Computed values

Crystal, System, Functional, Remark, Result
one adsorbed Ru atom on an Nb(110) substrate, -, DFT-PBEsol, the same calculation in r2SCAN+rVV10 missed its lab check on metal adatoms, Eb of the adatom relative to the free atom (negative = bound) -7.144 eV
pristine TiN(100), "tricarbonyl(2,3-dimethylbutadiene)ruthenium adsorbed on a full inhibitor layer of butylphosphonic acid (bound by BuPO3H2 → PC4H10O3* + ½ H2; 5.6 per nm²), less one molecule per cell,, lateral cell area 1.78 nm², under 10 Pa of gas", transition-state theory on rev-vdW-DF2//r2SCAN+rVV10, not checked against measurements; its electronic state is in doubt; with estimated vibrations, "log10 θeq of the intact molecule at 250 °C, neglecting reactions -10.9"
"4H-SiC(0001), with one OH on each top Si atom", "ordered monolayer of the silanetriol C18H40O3Si (O-H* + R-Si(OH)3 → O-Si(OH)2R* + H2O, R = octadecyl)", rev-vdW-DF2, "not checked against measurements; on the hexagonally stacked one of this polytype's two terraces; the silanes aren't cross-linked; a small difference, which magnifies errors", differential reaction energy per molecule from 4.07 to 4.88 molecules/nm² (negative = favorable) 2.1 eV
Si0.5Ge0.5(100) (2×1) reconstruction with one H on each atom of the dimers, "etch step (*Ge)SiF3 + HF(g) → *GeH + SiF4(g) (HF breaking the last Si-Ge back bond; once the site has reacted with 2 HF), site with one Si atom initially bonded to three F (1.58, 1.59, 1.59 Å) and one Ge (2.37 Å), 1.22 nm² surface cell", ωB97M-V//r2SCAN+rVV10 with a CCSD(T) cluster correction, r2SCAN+rVV10 missed its lab check on barriers; one random arrangement of the alloy, activation energy from the adsorbed state 1.77 eV; apparent activation barrier relative to the separated reactants 1.52 eV; reverse activation barrier relative to the adsorbed products 3.20 eV